{"formula": "orthorhombic Ni1 Sc1", "sg": "Cmcm", "xc": "r²SCAN", "shear modulus μ [GPa]": 30, "Young's modulus (Y) [GPa]": 82}